Compound	Theory	Electron barrier from the lower sheet into the upper [eV]
2D heterostructure PtSeTe/Mo0.5W0.5Se2	r2SCAN+rVV10 with HSE06 band edges	-0.089
2D heterostructure PtSeS/WSi2N4	r2SCAN+rVV10 with HSE06 band edges	-1.638
GeS on MoS2	r2SCAN+rVV10 with HSE06 band edges	0.978
2D heterostructure HfSe3/phosphorene	r2SCAN+rVV10 with HSE06 band edges	-0.825
ZrSe2 on In2Se3-tet	r2SCAN+rVV10 with HSE06 band edges	-0.901
2D heterostructure PtSeS/ZrS2	r2SCAN+rVV10 with HSE06 band edges	0.378
Mo0.75W0.25S2 on HfSe2	r2SCAN+rVV10 with HSE06 band edges	0.665
Mo0.25W0.75Te2 on WTeS	r2SCAN+rVV10 with HSE06 band edges	0.692